First-principles data

At the r2SCAN level, trigonal Sc2Ni6Al intermetallic in P-3m1 shows a mean Bader charge (Sc) of 1.60 e, a mean Bader charge (Ni) of -0.82 e and a mean Bader charge (Al) of 1.70 e. At the r2SCAN level, Ta4W3Ru in Pmmm shows a states at the Fermi level of 0.40 per eV per atom.